{"formula": "Ga2AlAsSe3", "sg": "No. 8", "case": "(010) facet", "xc": "r2SCAN meta-GGA", "ionization potential (IP) [eV]": 5.55}
{"formula": "SrCaTi2O6", "sg": "No. 26", "case": "(010) facet", "xc": "r2SCAN meta-GGA", "ionization potential (IP) [eV]": 6.15}
{"formula": "SrRuO4", "sg": "I41/a", "case": "(001) surface", "xc": "r2SCAN meta-GGA", "ionization potential (IP) [eV]": 5.36}
{"formula": "CdZnTeSe", "sg": "No. 160", "case": "(11-20) facet", "xc": "r2SCAN+rVV10", "ionization potential (IP) [eV]": 5.67}
{"formula": "orthorhombic indium tungstate", "case": "(100) facet", "xc": "r2SCAN meta-GGA", "ionization potential (IP) [eV]": 8.26}
{"formula": "Rb2AlH2F3", "sg": "No. 65", "case": "(110) facet", "xc": "r2SCAN meta-GGA", "ionization potential (IP) [eV]": 3.56}
{"formula": "CaGe4O9", "sg": "C2", "case": "(100) surface", "xc": "r2SCAN meta-GGA", "ionization potential (IP) [eV]": 7.43}
{"formula": "monoclinic zirconia", "case": "(11-1) facet", "xc": "r2SCAN meta-GGA", "ionization potential (IP) [eV]": 6.83}
{"formula": "Cs4TeO5", "sg": "No. 79", "case": "(110) facet", "xc": "r2SCAN meta-GGA", "ionization potential (IP) [eV]": 2.66}
{"formula": "sarcopside-type nickel phosphate", "case": "(100) facet", "xc": "r2SCAN+U", "ionization potential (IP) [eV]": 8.12}
{"formula": "PbIn2S4", "sg": "No. 62", "case": "(100) facet", "xc": "r2SCAN+rVV10", "ionization potential (IP) [eV]": 6.40}
{"formula": "OsSbS", "sg": "P21/c", "case": "(010) surface", "xc": "r2SCAN+rVV10", "ionization potential (IP) [eV]": 5.00}
{"formula": "Mg2CdZnS4", "sg": "No. 121", "case": "(102) facet", "xc": "r2SCAN meta-GGA", "ionization potential (IP) [eV]": 6.54}
{"formula": "Li2SiS3", "sg": "No. 36", "case": "(100) facet", "xc": "r2SCAN+rVV10", "ionization potential (IP) [eV]": 6.09}
{"formula": "margarosanite (Ca2PbSi3O9)", "case": "(001) facet", "xc": "r2SCAN meta-GGA", "ionization potential (IP) [eV]": 6.65}
{"formula": "NaGeTe2", "sg": "No. 2", "case": "(100) facet", "xc": "r2SCAN meta-GGA", "ionization potential (IP) [eV]": 4.04}